First-principles data

SiO2 in non-crystalline form, reaction Si-O + H2S → Si-SH + H-O of one molecule with one Si-O bond, mean value for 3 representative bonds / rev-vdW-DF2 on r2SCAN+rVV10 geometries (remark: barely checked against measurements; a learned potential made the glass; probably about 0.2 eV too low, to judge by coupled cluster on molecules) / energy of the transition state with respect to the separated reactants (free molecule and glass) 1.87 eV / E_act with respect to the molecule's most favorable state next to the bond 1.87 eV